First-principles data

Compound, Space group, Case, Functional, Remark, Formation energy [eV]
triclinic PdO2F2, "P-1, triclinic", "neutral missing F atom (site 2 of 2), 30-atom cell, chemical potentials of the pure elements", DFT (LDA), doubtful: it includes the strain energy of another functional's geometry, 3.35
monoclinic FeCo3B4 (iron cobalt boride), "Pm, monoclinic", "neutral missing Co atom (site 2 of 3), 32-atom cell, chemical potentials of the pure elements", DFT-r2SCAN, -, 1.52